Calculated properties

DFT (r2SCAN) gives the (101) face of tetragonal Sr2Ti2O5 (P4/mmm, no. 123) (top layer TiO, then O) a vacuum work function of 2.88 eV.
DFT (r2SCAN) gives the (10-11) face of hexagonal HfCo6Ge6 (P6/mmm, no. 191) (top layer half a layer of Hf, then Ge) a vacuum work function of 4.33 eV.
hybrid DFT (HSE06) predicts that sodium on the rhodium site (Na_Rh) in orthorhombic NaRhZrO4 (Imma, no. 74) (remark: further charges may be stable) has a double acceptor level (1-/2-) above E_v of 0.84 eV and a double acceptor level (1-/2-) below E_c of 2.24 eV.
r2SCAN+rVV10 predicts that SrIrGe (P4/nmm) has a monolayer thickness between outermost atomic centers of 5.10 Å, a layer strain upon isolation from the bulk of -0.3 %, a bulk layer spacing d of 8.27 Å and a minimum interlayer atom–atom distance of 4.30 Å.
DFT (r2SCAN) gives the (010) face of monoclinic CaTe2O5 (P21/c, no. 14) (top layer O (out of TeO), then Ca, Te, Te (out of TeO) and O) a direction-averaged surface stress (tensile positive) of 0.0 N/m.
hybrid DFT (HSE06) predicts that the arsenic-gallium pair (As_Ge–Ga_Ge) in diamond-cubic Ge (Fd-3m, no. 227) (remark: shallow levels aren't counted) has an only stable charge state of 0 e.
r2SCAN with HSE06 band edges predicts that an oxygen vacancy (V_O) in tetragonal PdTiO4 (I41md, no. 109) (8b position, fractional coordinates 0, 0.3, 0.5) (remark: further charges may be stable) has a no. of unpaired electrons for defect charge +1 of 1 and a no. of unpaired electrons for defect charge 0 of 0.00.
r2SCAN+U gives a neutral cobalt vacancy (V_Co) in spinel CoFe2O4 (cobalt-rich environment) a defect formation enthalpy ΔH_f of 4.06 eV.